According to OFR2, hexagonal Ru₂B₃ (P6₃/mmc) (+1% biaxial strain in the (11-20) plane) has a density of states within about 0.2 eV of the Fermi level of 0.209 states/eV per atom, an energy relative to the unstrained cell of 3.803 meV/atom and a mean in-plane stress, positive in tension of 6.643 GPa.